Computed values

- Ba3Sn3N4 in P21: r²SCAN max. atomic moment 0.24 μ_B, magnetization 0.00 T, absolute spin polarisation at the Fermi level 0.00 %, energy gain of the FM state over the most stable alternative spin configuration -22 meV per magnetic atom
- MnFe3B2 in Fdd2: PBEsol+DMFT at 600 K with a fixed double counting magnetic-ion character at the poorer band edge in DMFT, set to 0 if gapless or if a wide band determines the gap 0.00 %
- Zr$_4$C$_3$ in P4$_1$22: r²SCAN net magnetization 0.00 Bohr magnetons per atom
- LaMgGaTe$_4$ in I-4: r2SCAN+rVV10 ΔE$_f$ -1.04 eV atom⁻¹